MoO₂Br₂ on the (111) surface of molybdenum by rev-vdW-DF2 → ΔZPE of adsorption 0 eV, q_Bader(ads) -2.05 e, adsorption-induced work function change at a coverage of one adsorbate per 1.2 nm² 0.23 eV, highest harmonic wavenumber of the adsorbate 633 cm^-1